DFT results

According to HSE06@PBE, rutile tin dioxide (at 5 GPa) has a calculated energy band gap of 3.01 eV. In experiments on SnO2 (P42/mnm) at ambient pressure, the band gap is 3.5 eV (approximate).

At the rev-vdW-DF2 level, trigonal LaPtI in P-3m1, trigonal (+0.75% biaxial strain in the (0001) plane) shows a calculated energy band gap of 1.00 eV.

According to r²SCAN+D4, triclinic CdAl2SeTe3 in P1, triclinic (+1.5% uniaxial strain along [010]) has a calculated energy band gap of 2.10 eV.

At the PBEsol level, rhombohedral Ca4MgSe5 in R-3m, rhombohedral shows a calculated energy band gap of 1.93 eV.

At the HSE06 level, tetragonal Ti2PtRe in P4/mmm, tetragonal shows a calculated energy band gap of 0.00 eV.

According to r2SCAN, rhombohedral ordered Mg0.75Zn0.25Se0.25Te0.75 in R3m, rhombohedral has a calculated energy band gap of 2.06 eV.

According to HSE06, TaTiCN in P-6m2 has a calculated energy band gap of 0.00 eV.

According to HISS, monoclinic ordered Sr0.5Ca0.5LaPt4 in C2/m, monoclinic has a calculated energy band gap of 0.00 eV.